B at the Σ17 (530)[001] STGB in bcc W, W substitutional site, 0.6 Å off the boundary plane, 1 solute/0.88 nm²
functional: r2SCAN
remark: this method missed its lab check; the solute relaxes over 1 Å off that site
segregation energy from an interstitial site in bulk W (negative if bound): -2.21 eV